First-principles data

| Compound | Symmetry | System | Theory | Result | measured |
|---|---|---|---|---|---|
| MnCrRhCo | P4/mmm | 2 + 2 superlattice | GGA-PBEsol | electronic DOS in a window of about ±0.4 eV centered on the Fermi energy 0.961 states/eV per atom; spin polarization near the Fermi level 63.85 %; maximum site-projected spin moment 3.171 μ_B | - |
| GaS | - | 2D slab, two monolayers stacked with a 180° twist, sulfur above gallium | revPBE+D3(BJ) | electron affinity (EA) 3.61 eV | - |
| O4SnTi | Pmma, orthorhombic | (2,2) superlattice | GGA-PBEsol | crystallographic density D_x 5.058 g/cm³; average nearest-neighbor distance ⟨d_NN⟩ 1.974 Å; unit-cell edge length a 3.909 Å; cell length b 3.832 Å; c-axis lattice parameter 10.11 Å; avg. distance from Ti to its 6 NNs 1.972 Å | - |
| Al2Co4TiW | P4/mmm, tetragonal | (2,2) superlattice | GGA-PBE | calculated band gap 0.00 eV | - |
| SnGeSeTe | Pmc21 | - | rev-vdW-DF2 | cell volume per atom 28.1 Å3/atom | - |
| Mg4S2SeTe | Pm, monoclinic | - | GGA-PBE | enthalpy of formation -1.22 eV per atom | - |
| La2CF | R-3m | - | LDA | cell volume per atom 18.3 Å3/atom | - |
| S2V | - | 2D slab, two monolayers stacked with a 180° twist, sulfur above vanadium | PBE+D3(BJ) | electronic DOS in a window of about ±0.2 eV centered on the Fermi energy 0.379 states/eV per atom; spin polarization near the Fermi level -21.05 %; maximum site-projected spin moment 0.809 μ_B; interlayer binding energy of the bilayer 0.544 J/m2 | - |
| ordered Zr0.5Ti0.5Ge | Amm2, orthorhombic | - | GGA-PBE | crystallographic density D_x 6.623 g/cm³; average nearest-neighbor distance ⟨d_NN⟩ 2.670 Å; unit-cell edge length a 7.552 Å; cell length b 3.861 Å; c-axis lattice parameter 4.890 Å; avg. distance from Zr to its 12 NNs 3.014 Å | - |
| AsCdIMn | P3m1, trigonal | - | GGA-PBE | enthalpy of formation -0.06 eV per atom | - |
| AgPd | P3m1, trigonal | (2,2) superlattice | GGA-PBE | crystallographic density D_x 10.80 g/cm³; average nearest-neighbor distance ⟨d_NN⟩ 2.831 Å; unit-cell edge length a 2.848 Å; c-axis lattice parameter 9.380 Å; avg. distance from Ag to its 12 NNs 2.872 Å; avg. distance from Pd to its 12 NNs 2.840 Å | - |
| CuP2YZn | P3m1, trigonal | - | GGA-PBE | cell volume per atom 17.9 Å3/atom | - |
| MnP | Pnma, orthorhombic | - | WC | magnetization M 0.65 μB/atom | saturation moment per atom 0.6 μB (B31, 2S per Mn from saturation magnetization) |
| Al3Ga3Sb2As4 | Pc | 2 + 2 superlattice | PET-OMAD-S (machine-learned potential) | modulus of rigidity (Hill average) 32.79 GPa; aggregate Young's modulus Y (VRH) 82.86 GPa | - |
| GaInSeTe | - | 2D slab, 2L, θ = 0°, Se-over-hollow registry | PBE+D3(BJ) | calculated minimum direct band gap 1.123 eV | - |
| BrClNi | - | 2D slab, two monolayers stacked with a 180° twist, chlorine above nickel | MS2 | maximum site-projected spin moment 1.587 μ_B | - |
| Bi2SeTe2 | - | sheet, two layers, parallel, Te over Bi | PBE+D3(BJ) | electron affinity (EA) 4.48 eV | - |
| SScSeTl | P2/m, monoclinic | (1,1) superlattice | PET-OMat-S (machine-learned potential) | incompressibility 46 GPa | - |
| HfTiSi2O8 | Cmmm | 2 + 2 superlattice | GGA-PBE | reciprocal of the direction-averaged inverse hole effective mass 1.934 m_0 | - |
| AsBi2Ga4P | Cm, monoclinic | - | r²SCAN | crystallographic density D_x 6.285 g/cm³; average nearest-neighbor distance ⟨d_NN⟩ 2.487 Å; unit-cell edge length a 14.05 Å; cell length b 4.206 Å; c-axis lattice parameter 7.288 Å; angle between the a and c axes of the conventional cell 99.97 deg | - |
| PbSe | - | sheet, two layers, turned 180°, Pb over a hollow | LDA | interlayer binding energy of the bilayer 0.308 J/m2 | - |
| Sb2Ta | C2/m, monoclinic | - | WC | enthalpy of formation -0.13 eV per atom | - |
| Cu3IrNi2 | P3m1, trigonal | - | GGA-PBEsol | electronic DOS in a window of about ±0.4 eV centered on the Fermi energy 1.025 states/eV per atom; spin polarization near the Fermi level -23.08 %; maximum site-projected spin moment 0.580 μ_B | - |
| Fe3GeMn3Sn | P3m1, trigonal | (2,2) superlattice | GGA-PBEsol | cell volume per atom 12.3 Å3/atom | - |